When an O vacancy with added H near the interface of amorphous Al2O3 on amorphous InGa3Zn2O8 (2.6 Å into the amorphous InGa3Zn2O8 from interface 1) is calculated with HISS (remark: one site in one model; a metastable level in HSE06; the passivant doesn't stay bonded at the defect; the same calculation in HSE06 missed its lab check), the (+2/+1) charge transition level above the VBM of amorphous InGa$_3$Zn$_2$O$_8$ is 2.30 eV.